First-principles data

Within r²SCAN+rVV10, the Ca3Sn2O7 (110) surface (space group Cmc2_1) is found to have a surface formation energy of 1.5 J/m^2.
Within DFT (r2SCAN), the α-Y2Si2O7 (010) surface (space group P-1) is found to have a surface formation energy of 0.9 J/m^2.